## Al(OH) + HOH$_{2}$Si–SH insertion reaction
MP2 (PySCF) results
dissociation energy of the complex back to reactants: 28.70 kJ/mol